Simulation summary

r2SCAN meta-GGA predicts that neutral interstitial copper in WNbSe2Te2 [P-6m2, #187] (24-atom supercell, elemental reference states) (remark: doubtful: it includes the strain energy of another functional's geometry) has a formation energy of 0.02 eV.

DFT (PBEsol) gives the (11-20) facet of FeCu [R-3m, #166] (7.4 Å thick) a work function of 4.27 eV.

HSE06+D3(BJ) gives the (010) surface of In2GaAsSb2 [Imm2] (19.9 Å film) an ionization energy of 4.91 eV.

DFT (PBEsol) gives ZnCd3S3Se [Ima2, #46] a theoretical widest gap near the Fermi level of 0.900 eV and a theoretical gap between filled and empty levels of 0.900 eV.

r2SCAN meta-GGA predicts that the (001) facet of PdTh [Pnma, #62] (11.6 Å thick) has a density of states within about 0.2 eV of the Fermi level of 1.000 states/eV per atom.

r2SCAN meta-GGA gives the (10-11) facet of Cd2BaP2 [P-3m1, #164] (6.9 Å thick) an ionization energy of 3.69 eV.

DFT (PBEsol) predicts that the (0001) facet of Sn2Li5 [R-3m, #166] (19.8 Å thick) has a surface energy of 0.82 J/m2.

DFT-LDA gives a sheet of PbAl2GeI2 [P3m1, #156] (2-layer stack) a theoretical band gap of 0.00 eV.